Simulation summary

YGa7Se20 (Cm) was studied in rev-vdW-DF2, where its volume equals 26 Å³ per atom.
TiTaN (P3m1) was studied in DFT-r2SCAN, where its surface energy of the lowest termination of the easiest face at the N-rich limit equals 2.99 J/m² and its work function of the lowest termination of the easiest face at the N-rich limit equals 3.43 eV.